Simulation summary

Within PBE+D3(BJ), the (001) surface of SnGeO4 (space group P-421m) (12.2 Å film) is found to have a valence band maximum below the vacuum level of 5.77 eV.
Within rVV10, a bismuth dopant on a tellurium site (site 3 of 4) in MoWTe4 (space group P-3m1) (1/24 substitution) is found to have an a of 3.595 angstrom, a unit cell dimension c of 28.52 angstrom, a doped-site bond distance d_avg, averaged over the 3 nearest neighbours of 2.914 angstrom and an atomic volume change ΔΩ/Ω0 of -0.033 %.